First-principles data

- gas-phase ion-pair formation e⁻ + SiF4(NMe3) → SiF4⁻ + NMe3⁺ + e⁻: B2GP-PLYP-D3(BJ)//ωB97X-D3(BJ) (remark: not checked against measurements) Eth (thermochemical, 0 K) 8.61 eV
- Ir(Me-amd) adsorbed on Ir(111), Me-amd: N,N'-dimethylacetamidinate: optB88-vdW//rev-vdW-DF2 (remark: the same calculation in rev-vdW-DF2 missed its lab check) formation energy taking Ir(s), CH4(g), NH3(g) and H2(g) as the reference states 4.04 eV